Calculated properties

Formula	System	Method	Remark	Result
gaseous GeCl3(OEt)	name: trichloro(ethoxy)germane	binary-encounter-Bethe (BEB) theory on G0W0 levels//ωB97X-D3(BJ)	not checked against measurements	electron-impact ionization rate coefficient (Maxwellian electrons, kT = 2 eV) 2.6e-16 m³/s; electron-impact ionization rate coefficient (Maxwellian electrons, kT = 3 eV) 2.8e-15 m³/s; electron-impact ionization rate coefficient (Maxwellian electrons, kT = 5 eV) 2.2e-14 m³/s; electron-impact ionization rate coefficient (Maxwellian electrons, kT = 10 eV) 1.3e-13 m³/s
gaseous SiMe2(NHMe)	name: dimethyl(methylamido)silicon	binary-encounter-Bethe (BEB) theory on G0W0 levels//ωB97X-D3(BJ)	not checked against measurements	electron-impact ionization rate coefficient (Maxwellian electrons, kT = 2 eV) 8.4e-16 m³/s; electron-impact ionization rate coefficient (Maxwellian electrons, kT = 3 eV) 4.8e-15 m³/s; electron-impact ionization rate coefficient (Maxwellian electrons, kT = 5 eV) 2.6e-14 m³/s; electron-impact ionization rate coefficient (Maxwellian electrons, kT = 10 eV) 1.2e-13 m³/s
gaseous SnCl4(NH3)	name: amminetetrachlorotin	binary-encounter-Bethe (BEB) theory on G0W0 levels//ωB97X-D3(BJ)	not checked against measurements	electron-impact ionization rate coefficient (Maxwellian electrons, kT = 2 eV) 3.9e-16 m³/s; electron-impact ionization rate coefficient (Maxwellian electrons, kT = 3 eV) 3.8e-15 m³/s; electron-impact ionization rate coefficient (Maxwellian electrons, kT = 5 eV) 2.7e-14 m³/s; electron-impact ionization rate coefficient (Maxwellian electrons, kT = 10 eV) 1.5e-13 m³/s
gaseous Cr(CO)4	name: tetracarbonylchromium	binary-encounter-Bethe (BEB) theory on G0W0 levels//ωB97X-D3(BJ)	not checked against measurements	electron-impact ionization rate coefficient (Maxwellian electrons, kT = 2 eV) 6.7e-16 m³/s; electron-impact ionization rate coefficient (Maxwellian electrons, kT = 3 eV) 3.9e-15 m³/s; electron-impact ionization rate coefficient (Maxwellian electrons, kT = 5 eV) 2.1e-14 m³/s; electron-impact ionization rate coefficient (Maxwellian electrons, kT = 10 eV) 1e-13 m³/s
gaseous RhCl(CO)2	name: dicarbonylchlororhodium	binary-encounter-Bethe (BEB) theory on G0W0 levels//ωB97X-D3(BJ)	not checked against measurements	electron-impact ionization rate coefficient (Maxwellian electrons, kT = 2 eV) 4.3e-16 m³/s; electron-impact ionization rate coefficient (Maxwellian electrons, kT = 3 eV) 3.3e-15 m³/s; electron-impact ionization rate coefficient (Maxwellian electrons, kT = 5 eV) 2e-14 m³/s; electron-impact ionization rate coefficient (Maxwellian electrons, kT = 10 eV) 1e-13 m³/s
gaseous Sb(SiH3)3	name: tris(silyl)antimony	binary-encounter-Bethe (BEB) theory on G0W0 levels//ωB97X-D3(BJ)	not checked against measurements	electron-impact ionization rate coefficient (Maxwellian electrons, kT = 2 eV) 8.8e-16 m³/s; electron-impact ionization rate coefficient (Maxwellian electrons, kT = 3 eV) 6.4e-15 m³/s; electron-impact ionization rate coefficient (Maxwellian electrons, kT = 5 eV) 3.7e-14 m³/s; electron-impact ionization rate coefficient (Maxwellian electrons, kT = 10 eV) 1.7e-13 m³/s
gaseous LaH	name: lanthanum monohydride	binary-encounter-Bethe (BEB) theory on G0W0 levels//ωB97X-D3(BJ)	not checked against measurements; spin-contaminated	electron-impact ionization rate coefficient (Maxwellian electrons, kT = 2 eV) 5e-15 m³/s; electron-impact ionization rate coefficient (Maxwellian electrons, kT = 3 eV) 1.7e-14 m³/s; electron-impact ionization rate coefficient (Maxwellian electrons, kT = 5 eV) 5.1e-14 m³/s; electron-impact ionization rate coefficient (Maxwellian electrons, kT = 10 eV) 1.3e-13 m³/s
gaseous Ga(OH)3	name: trihydroxogallium	binary-encounter-Bethe (BEB) theory on G0W0 levels//ωB97X-D3(BJ)	not checked against measurements	electron-impact ionization rate coefficient (Maxwellian electrons, kT = 2 eV) 9.4e-17 m³/s; electron-impact ionization rate coefficient (Maxwellian electrons, kT = 3 eV) 1e-15 m³/s; electron-impact ionization rate coefficient (Maxwellian electrons, kT = 5 eV) 8.2e-15 m³/s; electron-impact ionization rate coefficient (Maxwellian electrons, kT = 10 eV) 4.9e-14 m³/s
gaseous ZrCpCl2	name: dichloro(cyclopentadienyl)zirconium	binary-encounter-Bethe (BEB) theory on G0W0 levels//ωB97X-D3(BJ)	not checked against measurements	electron-impact ionization rate coefficient (Maxwellian electrons, kT = 2 eV) 1e-15 m³/s; electron-impact ionization rate coefficient (Maxwellian electrons, kT = 3 eV) 6.6e-15 m³/s; electron-impact ionization rate coefficient (Maxwellian electrons, kT = 5 eV) 3.8e-14 m³/s; electron-impact ionization rate coefficient (Maxwellian electrons, kT = 10 eV) 1.8e-13 m³/s
gaseous CrO2Br2	name: dibromodioxochromium	binary-encounter-Bethe (BEB) theory on G0W0 levels//ωB97X-D3(BJ)	not checked against measurements	electron-impact ionization rate coefficient (Maxwellian electrons, kT = 2 eV) 2.7e-16 m³/s; electron-impact ionization rate coefficient (Maxwellian electrons, kT = 3 eV) 2.5e-15 m³/s; electron-impact ionization rate coefficient (Maxwellian electrons, kT = 5 eV) 1.8e-14 m³/s; electron-impact ionization rate coefficient (Maxwellian electrons, kT = 10 eV) 9.6e-14 m³/s
gaseous Zr(OtBu)2	name: bis(tert-butoxo)zirconium	binary-encounter-Bethe (BEB) theory on Hartree-Fock orbitals with an ωB97M-V threshold	not checked against measurements; spin-contaminated	electron-impact ionization rate coefficient (Maxwellian electrons, kT = 2 eV) 3.3e-15 m³/s; electron-impact ionization rate coefficient (Maxwellian electrons, kT = 3 eV) 1.3e-14 m³/s; electron-impact ionization rate coefficient (Maxwellian electrons, kT = 5 eV) 5.2e-14 m³/s
gaseous Sc(SMe)3	name: tris(methanethiolato)scandium	binary-encounter-Bethe (BEB) theory on G0W0 levels//ωB97X-D3(BJ)	not checked against measurements	electron-impact ionization rate coefficient (Maxwellian electrons, kT = 2 eV) 1.3e-15 m³/s; electron-impact ionization rate coefficient (Maxwellian electrons, kT = 3 eV) 8.8e-15 m³/s; electron-impact ionization rate coefficient (Maxwellian electrons, kT = 5 eV) 4.8e-14 m³/s; electron-impact ionization rate coefficient (Maxwellian electrons, kT = 10 eV) 2.1e-13 m³/s
gaseous GeCl3(dmae)	name: trichloro(2-dimethylaminoethoxy)germane	binary-encounter-Bethe (BEB) theory on G0W0 levels//ωB97X-D3(BJ)	not checked against measurements	electron-impact ionization rate coefficient (Maxwellian electrons, kT = 2 eV) 5.3e-16 m³/s; electron-impact ionization rate coefficient (Maxwellian electrons, kT = 3 eV) 5e-15 m³/s; electron-impact ionization rate coefficient (Maxwellian electrons, kT = 5 eV) 3.5e-14 m³/s; electron-impact ionization rate coefficient (Maxwellian electrons, kT = 10 eV) 1.9e-13 m³/s
gaseous RhH(CO)3	name: tricarbonylhydridorhodium	binary-encounter-Bethe (BEB) theory on G0W0 levels//ωB97X-D3(BJ)	not checked against measurements	electron-impact ionization rate coefficient (Maxwellian electrons, kT = 2 eV) 5.4e-16 m³/s; electron-impact ionization rate coefficient (Maxwellian electrons, kT = 3 eV) 3.6e-15 m³/s; electron-impact ionization rate coefficient (Maxwellian electrons, kT = 5 eV) 2.1e-14 m³/s; electron-impact ionization rate coefficient (Maxwellian electrons, kT = 10 eV) 1e-13 m³/s
gaseous CF2BrCF2Br	name: 1,2-dibromotetrafluoroethane	binary-encounter-Bethe (BEB) theory on G0W0 levels//ωB97X-D3(BJ)	not checked against measurements	electron-impact ionization rate coefficient (Maxwellian electrons, kT = 2 eV) 2e-16 m³/s; electron-impact ionization rate coefficient (Maxwellian electrons, kT = 3 eV) 2e-15 m³/s; electron-impact ionization rate coefficient (Maxwellian electrons, kT = 5 eV) 1.5e-14 m³/s; electron-impact ionization rate coefficient (Maxwellian electrons, kT = 10 eV) 8.8e-14 m³/s
gaseous ScCl3(py)	name: trichloro(pyridine)scandium	binary-encounter-Bethe (BEB) theory on Hartree-Fock orbitals with an ωB97M-V threshold	not checked against measurements	electron-impact ionization rate coefficient (Maxwellian electrons, kT = 2 eV) 4.2e-16 m³/s; electron-impact ionization rate coefficient (Maxwellian electrons, kT = 3 eV) 4.1e-15 m³/s; electron-impact ionization rate coefficient (Maxwellian electrons, kT = 5 eV) 2.9e-14 m³/s; electron-impact ionization rate coefficient (Maxwellian electrons, kT = 10 eV) 1.6e-13 m³/s
gaseous SnMe3(dmp)	name: (3-dimethylaminopropyl)trimethyltin	binary-encounter-Bethe (BEB) theory on G0W0 levels//ωB97X-D3(BJ)	not checked against measurements	electron-impact ionization rate coefficient (Maxwellian electrons, kT = 2 eV) 9.5e-16 m³/s; electron-impact ionization rate coefficient (Maxwellian electrons, kT = 3 eV) 7.3e-15 m³/s; electron-impact ionization rate coefficient (Maxwellian electrons, kT = 5 eV) 4.6e-14 m³/s; electron-impact ionization rate coefficient (Maxwellian electrons, kT = 10 eV) 2.3e-13 m³/s
gaseous SbEtCl2	name: dichloro(ethyl)antimony	binary-encounter-Bethe (BEB) theory on G0W0 levels//ωB97X-D3(BJ)	not checked against measurements	electron-impact ionization rate coefficient (Maxwellian electrons, kT = 2 eV) 4.4e-16 m³/s; electron-impact ionization rate coefficient (Maxwellian electrons, kT = 3 eV) 3.8e-15 m³/s; electron-impact ionization rate coefficient (Maxwellian electrons, kT = 5 eV) 2.5e-14 m³/s; electron-impact ionization rate coefficient (Maxwellian electrons, kT = 10 eV) 1.3e-13 m³/s
gaseous Hf(NMe2)2	name: bis(dimethylamido)hafnium	binary-encounter-Bethe (BEB) theory on G0W0 levels//ωB97X-D3(BJ)	not checked against measurements	electron-impact ionization rate coefficient (Maxwellian electrons, kT = 2 eV) 3.5e-15 m³/s; electron-impact ionization rate coefficient (Maxwellian electrons, kT = 3 eV) 1.5e-14 m³/s; electron-impact ionization rate coefficient (Maxwellian electrons, kT = 5 eV) 5.7e-14 m³/s; electron-impact ionization rate coefficient (Maxwellian electrons, kT = 10 eV) 2.1e-13 m³/s
gaseous BH3(py)	name: trihydrido(pyridine)boron	binary-encounter-Bethe (BEB) theory on G0W0 levels//ωB97X-D3(BJ)	not checked against measurements	electron-impact ionization rate coefficient (Maxwellian electrons, kT = 2 eV) 4.1e-16 m³/s; electron-impact ionization rate coefficient (Maxwellian electrons, kT = 3 eV) 3.4e-15 m³/s; electron-impact ionization rate coefficient (Maxwellian electrons, kT = 5 eV) 2.2e-14 m³/s; electron-impact ionization rate coefficient (Maxwellian electrons, kT = 10 eV) 1.1e-13 m³/s
gaseous FeCpEt(CO)	name: carbonyl(cyclopentadienyl)(ethyl)iron	binary-encounter-Bethe (BEB) theory on Hartree-Fock orbitals with an ωB97M-V threshold	not checked against measurements; a ground state's spin is unsure	electron-impact ionization rate coefficient (Maxwellian electrons, kT = 2 eV) 8.8e-16 m³/s; electron-impact ionization rate coefficient (Maxwellian electrons, kT = 3 eV) 5.3e-15 m³/s
gaseous Cr(CO)4(CNMe)	name: tetracarbonyl(methyl isocyanide)chromium	binary-encounter-Bethe (BEB) theory on G0W0 levels//ωB97X-D3(BJ)	not checked against measurements	electron-impact ionization rate coefficient (Maxwellian electrons, kT = 2 eV) 1.1e-15 m³/s; electron-impact ionization rate coefficient (Maxwellian electrons, kT = 3 eV) 6.1e-15 m³/s; electron-impact ionization rate coefficient (Maxwellian electrons, kT = 5 eV) 3.2e-14 m³/s; electron-impact ionization rate coefficient (Maxwellian electrons, kT = 10 eV) 1.5e-13 m³/s
gaseous MoCp2F2	name: bis(cyclopentadienyl)difluoromolybdenum	binary-encounter-Bethe (BEB) theory on G0W0 levels//ωB97X-D3(BJ)	not checked against measurements	electron-impact ionization rate coefficient (Maxwellian electrons, kT = 2 eV) 1.4e-15 m³/s; electron-impact ionization rate coefficient (Maxwellian electrons, kT = 3 eV) 8.4e-15 m³/s; electron-impact ionization rate coefficient (Maxwellian electrons, kT = 5 eV) 4.6e-14 m³/s; electron-impact ionization rate coefficient (Maxwellian electrons, kT = 10 eV) 2.2e-13 m³/s
gaseous BMe2(OPh)	name: dimethyl(phenoxy)borane	binary-encounter-Bethe (BEB) theory on G0W0 levels//ωB97X-D3(BJ)	not checked against measurements	electron-impact ionization rate coefficient (Maxwellian electrons, kT = 2 eV) 6e-16 m³/s; electron-impact ionization rate coefficient (Maxwellian electrons, kT = 3 eV) 4.7e-15 m³/s; electron-impact ionization rate coefficient (Maxwellian electrons, kT = 5 eV) 3.1e-14 m³/s; electron-impact ionization rate coefficient (Maxwellian electrons, kT = 10 eV) 1.6e-13 m³/s